Computed values

| Compound | Symmetry | System | Method | Remark | Result |
|---|---|---|---|---|---|
| reaction of the silicon oxynitride model cluster Si(OSiH3)2(NH2)-OSiH3 with HF and H3O⁺ in water to break the Si–O bond | - | reactants plus 3 explicit H2O, preformed etchant complex conc. 1 M, associative mechanism | B3LYP-D4/C-PCM | this method missed its lab check; probably overstates the barrier, as another protonated group would leave first | rise in G at 25 °C evaluated between the same two points as the ωB97M-V barrier 41.1 kJ/mol |
| amorphous phase of In-Ga-Zn-O with 2:1:1 cation stoichiometry | - | Zn atom (bonded to 5 O; 3.23 Å from the defect) at interstitial H (charge -1; as a hydroxyl; nearest metals Ga at 2.4 Å, Ga at 2.7 Å, In at 2.7 Å, Ga at 2.8 Å and Ga at 3.1 Å) | HSE06 on r2SCAN geometries | such values missed their lab check; a learned potential made the glass; the structure isn't a minimum in HSE06; it may ionize in a larger cell; metals trap two of the electrons, and in HSE06 such forms are almost never as stable as charge +1 | C_Q (e²qQ/h) of ⁶⁷Zn 17.7 MHz |
| wurtzite GaN | P63mc | interstitial H, net spin 1 μB at charge 0 and 0 μB at charge -1 | DD-r2SCAN + one-dimensional multiphonon theory with HSE06 coupling | one charge is never the lowest (negative U); such values missed their lab check badly, and real capture can be far faster | σ_n (direct multiphonon, 300 K, q = 0) 3.8e-14 cm² |
| O vacancy in W(110)/a-HfO2/W(110) with Δn_O = +6.2 nm⁻² | - | distance to the outermost electrode plane 9.6 Å, interface 1, in am-HfO2, coordination 3 Hf, sheet density 8.8×10¹³ cm⁻² | LAK | one site in one model; only metastable here; not checked against measurements | defect formation energy at the electrode Fermi level, referenced to O2 molecules 6.56 eV; energy cost of moving oxygen from this site to an interstitial site deep in the electrode (negative when favourable) 7.05 eV; segregation energy of this site's O to the nearer interface (negative = segregation favored) 2.68 eV |
| formation of the MoCl3(NH2)⁺/Cl⁻ ion pair in electron collisions with free MoCl4(NH2) molecules | - | - | B2GP-PLYP-D3(BJ)//ωB97X-D3(BJ) | not checked against measurements | E_th (thermochemical, 0 K) 6.95 eV |
| O_i in a-In-Ga-O (In:Ga = 3:1) | - | where at net charge 0 the defect is a peroxide dumbbell, its two O ends bound to In at 2.23/2.24 Å and 2.07/2.17 Å respectively | HSE06 (relaxed in HSE06) | a learned potential made the glass; not checked against measurements, and a related check on crystals missed; one site in one model | effective U of the defect -1.20 eV |
| C-doped polar orthorhombic ZrO2 (Pca2₁) with C on 6.25% of cation sites | - | stress-free, one Zr30C2O64 SQS, homogeneous ferroelectric reversal along the tetragonal-mediated path | HSE06 on r2SCAN+rVV10 geometries | the tetragonal structure is distorted | computed energy band gap (at the transition state) 5.49 eV |
| bixbyite In2O3 | Ia-3 | Cl_O defect | HSE | - | d_min(Cl–In), q = +1 2.40 Å; Cl dopant offset from the lattice site at q = +1 0.32 Å |
| one N atom replacing one O atom in amorphous In-Ga-Zn oxide (In:Ga:Zn atomic ratio 5:1:6) | - | originally four-coordinate O site, 1.97 Å to Zn, 2.05 Å to In, 2.12 Å to In, 2.33 Å to Zn | HISS | a learned potential made the glass; not checked against measurements, and a related check on crystals missed; a single hole may be bound too weakly; one site in one model | effective U of the defect 0.26 eV |
| gas-phase reaction TiF4 + H2O → TiF3(OH) + HF | - | - | ωB97M(2)//PBE0-D3(BJ) | not checked against measurements; the saddle lies below the separated products; the barrier from the reactants' complex may be much higher | Δ‡H (one step, 298 K, from separated reactants) 35.5 kJ/mol |
| clean (001)-oriented C54 TiSi2 surface | - | reacted O2 (split into 2 × O (on Si and Ti)), θ = 0.64 nm⁻² | r2SCAN on r2SCAN+rVV10 geometries | the thin slab distorts; the surface is metastable, as it has a lower form; other products may be lower | surface work function in the presence of the adsorbate 4.16 eV |
| vapor-phase ligand metathesis of NbI5 with AlH(CH3)2 giving NbHI4 and Al(CH3)2I | - | - | r2SCAN-D4//ωB97X-D3(BJ) | not checked against measurements | enthalpy of the singlet transition state for step 2 of 2 relative to the separated reactants at 298 K -109.7 kJ/mol |
| bare, unpassivated (0001) surface of the α polymorph of Al2O3 | - | surface O atom (bonded to 5 Al; 4.4 Å below the adsorbate-free surface's top heavy atom; one of 3 alike) beside reacted SiH2I2 (split into SiH (on O), H (on Al) and 2 × I (on Al)), θ = 0.73 nm⁻² | r2SCAN+rVV10 | other products may be lower | minimum O–Al bond length 1.95 Å; distance from O to its farthest bonded Al neighbor 2.11 Å |
| amorphous Ta2O5 with 4.7×10¹⁴ OH/cm² | - | reaction O-H* + Ru(tmm)(CO)3 → O-Ru(CO)3(tmm·H)* (Ru(tmm)(CO)3 = tricarbonyl(trimethylenemethane)ruthenium) at a full inhibitor layer of acetylacetone (enol) (bound by Hacac + OH* → C5H7O2* + H2O; 3.1 per nm²), 1.27 nm² surface unit cell | r2SCAN+rVV10 | one patch of a glass that a learned potential made; the slab has a lower form | reacting H-C distance at the transition state 1.21 Å; reacting Ru-O distance at the transition state 2.97 Å; reacting O-H distance at the transition state 1.60 Å; reacting Ru-C distance at the transition state 2.47 Å |
| acid hydrolysis of the In–As bond in the InAs cluster model In(OH)2(H2O)-AsH2 by aqueous H3O⁺ | - | hydrolysis reaction, 3 additional explicit waters, etchant concentration 1 mol/L | ωB97M-V/SMD//B3LYP-D4 | this method missed its lab check; the change with temperature is unreliable; the metal has fewer neighbors than in many solids, so may react far more easily than its film; the metal may hold too few waters; ωB97M-V's barriers on metals are below measured ones | effective activation Gibbs energy at 80 °C (maximum rise above the lowest preceding minimum, reactants included) 106.4 kJ/mol; log10(k_Eyring/s⁻¹) per bond at 80 °C with 1 mol/L etchant -2.9; effective activation Gibbs energy at 160 °C (maximum rise above the lowest preceding minimum, reactants included) 107.5 kJ/mol; log10(k_Eyring/s⁻¹) per bond at 160 °C with 1 mol/L etchant 0.0 |
| low quartz (SiO2) | - | B_Si–C_O complex, charge 0, spin 1/2, about C1 symmetry, nucleus: O with 2 Si at 1.61 to 1.63 Å, 2.93 Å from the atom with the most spin | PBEsol on HSE06 geometries | - | ¹⁷O isotropic hyperfine coupling constant -11.3 MHz; ¹⁷O dipolar hyperfine coupling T (A∥ = a_iso + 2T) -1.87 MHz; eQV_zz/h at the ¹⁷O nucleus -5.38 MHz; net spin within the atom's Voronoi cell 0.014 electrons |
| bare (110) surface of rutile TiO2 | - | etch step Br2(g) → Br (on 1 O) + Br (on 1 Ti) (Br2 breaking its Br-Br bond), surface unit cell of 1.15 nm² | HSE06-D3(BJ)//r2SCAN+rVV10 | not checked against measurements; sensitive to the slab's thickness | ΔE_ads before reaction (negative if bound) -0.80 eV; product energy with respect to the separated reactants -0.51 eV |
| gas-phase dissociation Zr(vinyl)Cl3 → Zr(vinyl)Cl2 + Cl | - | - | PBE0-D3(BJ)//ωB97X-D3(BJ) | not checked against measurements | bond dissociation energy at 0 K 4.86 eV |
| ordered Hf0.5Zr0.5O2 | Pc | F_O–N_O complex, polar orthorhombic phase, alternating Hf and Zr (001) layers, charge state +2, one O site coordinated by 2 Hf (2.04–2.13 Å) and 1 Zr (2.17 Å), the other by 2 Zr (2.04–2.16 Å) and 1 Hf (2.13 Å) | r²SCAN | such values missed their lab check | O 1s E_B(defective) − E_B(pristine) in the initial-state picture for an atom 3.3 Å from the defect centre 0.21 eV; initial-state O 1s core-level binding-energy shift relative to the perfect crystal (single atom 3.8 Å from the defect center, lower value of the 2 inequivalent sites at that distance) 0.23 eV; initial-state ΔE_B(O 1s) w.r.t. perfect crystal (one atom at r = 3.8 Å from defect center, higher-valued of 2 site types at this r) 0.47 eV; O 1s E_B(defective) − E_B(pristine) in the initial-state picture for an atom 4.0 Å from the defect centre 0.18 eV; O 1s E_B(defective) − E_B(pristine) in the initial-state picture for an atom 4.2 Å from the defect centre 0.44 eV; O 1s E_B(defective) − E_B(pristine) in the initial-state picture for an atom 5.7 Å from the defect centre 0.49 eV |
| elementary step CH2OH* → CH2* + OH* on NiSi(111) with mixed Ni/Si termination | - | - | optB88-vdW//rev-vdW-DF2 | the same calculation in rev-vdW-DF2 missed its lab check | activation energy (E_a) relative to the adsorbed reactant state 0.58 eV |
| pristine NiAl(110) | - | O atom (in CO; bonded to C) of reacted Cr(CO)6 (split into C5CrO5 (on Al and Ni) and CO (on Ni)), θ = 1.08 nm⁻² | PBEsol ΔSCF on r2SCAN+rVV10 geometries | its lab check passed, but had no case like this; other products may be lower | O 1s core-level binding energy relative to E_F (calibrated against one experimental peak) 532.37 eV |
| pristine cobalt (0001) substrate | - | adsorbed product of the step EtSH → SEt* + H* (EtSH dissociates at a bond to H), θ = 1.19 nm⁻² | r2SCAN on r2SCAN+rVV10 geometries | the product may have lower forms | surface work function in the presence of the adsorbate 3.28 eV |
| Ga/Ta co-substituted Hf0.5Zr0.5O2 (monoclinic, P21/c) with cation fractions of 3.12% and 3.12%, respectively | - | fully relaxed, single Hf15Zr15GaTaO64 SQS | r2SCAN+rVV10 | - | calculated density 8.014 g cm⁻³; effective polar phonon frequency ω_eff 345 cm^-1 |
| formation of the PCl2⁺/F⁻ ion pair in electron collisions with free PFCl2 molecules | - | - | B2GP-PLYP-D3(BJ)//ωB97X-D3(BJ) | not checked against measurements | E_th (thermochemical, 0 K) 10.16 eV |
| amorphous In-Ga-Zn oxide (In:Ga:Zn = 3:1:1) | - | O atom (neighbours Zn at 1.96 Å (which has 4 O), Zn at 2.06 Å (5 O), In at 2.08 Å (5 O), Zn at 2.14 Å (4 O)), defect-free, quenched sample 4, 1 eV broadening, energy scale calibrated to ZnO's measured peak | r2SCAN with a full core hole | such values missed their lab check; a learned potential made the glass | E_onset (O K-edge, σ = 0.25 Mb) 531.27 eV; O K-edge XAS intensity-weighted average energy (IWAE, 528–548 eV) 538.52 eV; oxygen K-edge absorption peak energy (1st of 4 peaks) 534.2 eV; E_peak (O K-edge XAS, 2nd of 4 peaks) 538.6 eV; O K-edge XAS peak energy E_peak (3rd of 4) 540.8 eV; O K-edge XANES peak energy (peak 4 of 4) 544.9 eV |
| amorphous Ga2O3 containing one interstitial H2 molecule | - | sites beside voids, averaged | HSE06 (relaxed in HSE06) + transition-state theory with r2SCAN prefactors | a learned potential made the glass; not checked against measurements | log10 of the per-second rate, lowest barrier, for H2 → metal-site H + hydroxyl at charge 0 and 100 °C 0.2; log10 of the per-second rate, lowest barrier, for H2 → metal-site H + hydroxyl at charge 0 and 250 °C 3.5; log10 of the per-second rate, lowest barrier, for H2 → metal-site H + hydroxyl at charge 0 and 400 °C 5.4 |
| HfO2:Ca (Pca2₁, 3.12% cation-site substitution, 1.56% of O sites vacant for charge balance) | - | lattice-matched to the polar phase's (001) plane under +1% biaxial strain, own minimum-energy orientation, cation disorder from a single Hf31CaO63 SQS | r2SCAN+rVV10 | not checked against measurements | energy referenced to the polar Pca21 film -5.9 meV per formula unit |
| isolated neutral Te–Ta atom pair | - | lowest-energy state found, with respect to the isolated atoms | scalar-relativistic Hartree-Fock | not checked against measurements; lacks spin-orbit coupling, which matters here | V(r = 1.1 Å) 198.3 eV; V(r = 1.2 Å) 133.2 eV; V(r = 1.3 Å) 89.76 eV; V(r = 1.4 Å) 61.08 eV; V(r = 1.5 Å) 41.09 eV; V(r = 1.6 Å) 27.38 eV |
| Ge(100)-(2×1), with one H on each dimer atom | - | band of the symmetric N-C stretch of CH3 bonded to N (mixed with the rock of CH3 bonded to N; 3 modes per cell) at the reacting site after the step Ge-H* + Hf(NMe2)4 → Ge-Hf(NMe2)3* + HNMe2, 1.3 nm² cell | rev-vdW-DF2 | the product may have lower forms | average length of the stretching bonds 1.455 Å |
| Te-substituted Ge (Fd-3m, dopant site fraction 3.12%, dopant density 1.4×10²¹ cm⁻³) | - | periodic arrangement of neutral dopant atoms, undoped bulk r2SCAN cell dimensions, without spin-orbit coupling, E_CBM evaluated at L | TASK on r2SCAN geometries | not checked against measurements; the sampled k-points may miss some valleys | electron Fermi energy (E_F − E_c) with the donors replaced by host atoms and their electrons compensated by jellium 0.705 eV |
| Ni2TaTeSe | Pnma | r2SCAN-optimized geometry with lattice parameters b < a < c | HSE | without dispersion, so weakly bound layers or chains may lie too far apart | G/A (ballistic) across (001) 0.0399 ×10¹⁵ S/m²; G/A (ballistic) across (100) 0.456 ×10¹⁵ S/m²; G/A (ballistic) across (010) 0.428 ×10¹⁵ S/m²; G/A (ballistic) across (110) 0.430 ×10¹⁵ S/m²; G/A (ballistic) across (101) 0.427 ×10¹⁵ S/m²; G/A (ballistic) across (011) 0.419 ×10¹⁵ S/m² |
| orthorhombic Pbca (antipolar) ZrO2 doped with Ge at a 6.25% cation-site fraction and made O-deficient by uncompensated vacancies on 3.12% of O sites | - | fully relaxed, single Zr30Ge2O62 SQS | GGA-PBEsol | not checked against measurements | relative energy with respect to the ferroelectric Pca2_1 phase -5.0 meV per formula unit |